CePuRh2P2 [P-3m1] was studied in r2SCAN, where its calculated band-gap energy (incl. SOC) equals 0.00 eV.

Within r2SCAN, EuEr2S4 [Pnma] is found to have an electron DOS effective mass of 0.74 mₑ, an effective density of states in the conduction band at 300 K of 1.6e+19 cm^-3, an energy of the next same-spin conduction band above the lowest conduction band of 0.26 eV, a hole density-of-states effective mass of 40 mₑ, a NV (300 K) of 6.3e+21 cm^-3 and a ΔE to next VB (same spin) of 0.00 eV.

ordered Zr3In0.25Al0.75 [P4/mmm] was studied in r2SCAN, where its absorptive part ε2 of the interband dielectric function averaged from 800 to 2500 nm equals 50.

Within r2SCAN, LiPd2Au5 [I4/mmm] is found to have an enthalpy of formation of -0.2 eV atom⁻¹.